orthorhombic As$_{2}$CaNa$_{2}$Zn [Pmc2$_{1}$, orthorhombic]
functional: r²SCAN
avg. Bader charge (Na): 0.80 e
avg. Bader charge (Ca): 1.41 e
avg. Bader charge (Zn): 0.34 e
avg. Bader charge (As): -1.68 e

rhombohedral In$_{3}$Na$_{3}$S$_{8}$Te [R-3m, rhombohedral]
functional: r²SCAN
in-plane (ab) electron effective mass: 0.40 mₑ
electron effective mass along c: 0.73 mₑ

monoclinic PtSe$_{6}$Ta$_{2}$ [C2/m, monoclinic]
functional: r2SCAN+rVV10
number of electrons in occupied 5d states per Pt atom: 8.7
mean energy of the filled platinum 5d states measured from the Fermi level: -3.34 eV
number of electrons in occupied 5d states per Ta atom: 3.8
number of electrons in occupied 4p states per Se atom: 4.3
mean energy of the filled selenium 4p states measured from the Fermi level: -3.42 eV

tetragonal CuGeMg$_{2}$Se$_{4}$ [I-42m, tetragonal]
functional: r2SCAN+rVV10
C11: 68.1 GPa
C12: 48.8 GPa
C13: 47.0 GPa
C33: 63.3 GPa
C44: 18.2 GPa
C66: 0.8 GPa

B2 TbTl
functional: r²SCAN
number of electrons in occupied 5d states per Tb atom: 2.1
mean energy of the filled terbium 5d states measured from the Fermi level: -2.07 eV
number of electrons in occupied 6s states per Tl atom: 1.3
mean energy of the filled thallium 6s states measured from the Fermi level: -7.05 eV
number of electrons in occupied 6p states per Tl atom: 2.1
mean energy of the filled thallium 6p states measured from the Fermi level: -2.05 eV

orthorhombic IrLa$_{6}$Pd$_{5}$ [Immm, orthorhombic]
functional: r²SCAN
interband part of Im ε(ω) at a photon energy of 0.5 eV: 33
interband part of Im ε(ω) at a photon energy of 0.75 eV: 12
interband part of Im ε(ω) at a photon energy of 1 eV: 7.4
interband part of Im ε(ω) at a photon energy of 1.25 eV: 12
interband part of Im ε(ω) at a photon energy of 1.5 eV: 17
interband part of Im ε(ω) at a photon energy of 2 eV: 18

monoclinic Ga$_{2}$O$_{5}$Ti [C2/c, monoclinic]
functional: HSE
computed smallest valence-to-conduction band separation at the same k-point: 4.27 eV
computed band gap including spin-orbit coupling: 4.06 eV

monoclinic CdF$_{5}$Ni [C2/c, monoclinic]
functional: HSE
highest Ni on-site moment magnitude within atom-centered spheres: 0.86 Bohr magnetons

monoclinic BaCaF$_{7}$Ti [P2$_{1}$/c, monoclinic]
functional: r2SCAN+U
magnitude of e²qQ/h at the Ca site: 1.97 MHz
Ca NQR frequency ν$_{NQR}$ (highest line): 0.414 MHz
principal component of the electric field gradient at the titanium site: 5.92 ×10²¹ V/m²
Ti quadrupolar asymmetry parameter η$_{Q}$: 0.35
magnitude of e²qQ/h at the Ti site: 35.3 MHz
Ti NQR frequency ν$_{NQR}$ (highest line): 7.48 MHz

antiperovskite NNd$_{3}$Sn [Pm-3m, cubic]
functional: r2SCAN+rVV10
C11: 177 GPa
C12: 42.9 GPa
C44: 49.2 GPa

YCo3O6 [C2/m]
functional: HSE
computed smallest valence-to-conduction band separation at the same k-point: 4.24 eV
computed band gap including spin-orbit coupling: 4.15 eV

hexagonal PaS$_{2}$ [P-62m, hexagonal]
functional: HSE
computed band gap: 0.00 eV

tetragonal BCoSr [P4/nmm, tetragonal]
functional: r2SCAN+rVV10
mean atomic volume: 19.2 A^3/atom

rhombohedral Bi$_{6}$In$_{8}$Sn [R-3, rhombohedral]
functional: r2SCAN+rVV10
In 5s partial density of states at the Fermi level per eV per In atom: 0.16
In 5p partial density of states at the Fermi level per eV per In atom: 0.26
Sn 5s partial density of states at the Fermi level per eV per Sn atom: 0.070
Sn 5p partial density of states at the Fermi level per eV per Sn atom: 0.54
Bi 6s partial density of states at the Fermi level per eV per Bi atom: 0.050
Bi 6p partial density of states at the Fermi level per eV per Bi atom: 0.35

Ni3Cu [I4/mmm]
functional: r²SCAN
first-neighbor distance r(Ni–Cu): 2.47 Å
nearest-neighbour spacing d(Ni–Ni): 2.47 Å

TiTaNiPd [P4mm]
functional: r²SCAN
average Bader volume per Ti atom: 10.3 Å3
average Bader volume per Ta atom: 17.4 Å3
average Bader volume per Ni atom: 13.4 Å3
average Bader volume per Pd atom: 18.4 Å3

ErMn2Ge2 [I4/mmm]
functional: r²SCAN
remark: 4f moments left out
logarithmic volume derivative of the magnetic moment: 0.74
K: 86.9 GPa

monoclinic Se$_{6}$Sn$_{2}$Tl$_{3}$U [C2/m, monoclinic]
functional: r2SCAN+rVV10
number of electrons in occupied 5s states per Sn atom: 1.9
Sn 5s-band center vs. VBM (occupied states): -5.28 eV
number of electrons in occupied 5p states per Sn atom: 1.6
number of electrons in occupied 4p states per Se atom: 4.4
Se 4p-band center vs. VBM (occupied states): -2.36 eV

triclinic C$_{20}$H$_{30}$Li$_{2}$N$_{2}$O$_{12}$ [P-1, triclinic]
functional: r2SCAN+rVV10
avg. Bader charge (Li): 0.91 e
avg. Bader charge (C): 0.22 e
avg. Bader charge (O): -1.29 e
avg. Bader charge (N): -1.25 e
avg. Bader charge (H): 0.39 e

trigonal C$_{3}$In$_{2}$N$_{3}$Zr$_{8}$ [P-3m1, trigonal]
functional: r²SCAN
interband part of Im ε(ω) at a photon energy of 0.5 eV: 47
interband part of Im ε(ω) at a photon energy of 0.75 eV: 46
interband part of Im ε(ω) at a photon energy of 1 eV: 36
interband part of Im ε(ω) at a photon energy of 1.25 eV: 24
interband part of Im ε(ω) at a photon energy of 1.5 eV: 26
interband part of Im ε(ω) at a photon energy of 2 eV: 21

monoclinic Al$_{3}$Mg$_{9}$Sr [C2/m, monoclinic]
functional: r²SCAN
width of the energy range where the principal components of Re ε differ in sign: 0.00 eV
mean ε2 over 800–2500 nm (interband only, no Drude term): 72

Ag2PbGeSe4 [I222]
functional: r2SCAN+rVV10
formation enthalpy: -0.32 eV per atom

monoclinic Br$_{8}$CsTl$_{2}$W [P2/m, monoclinic]
functional: r2SCAN+U+rVV10
density of states at the Fermi level: 0.10 per eV per atom

tetragonal Co$_{3}$PdPt$_{12}$ [P4/mmm, tetragonal]
functional: r²SCAN
net spin moment: 0.60 Bohr magnetons per atom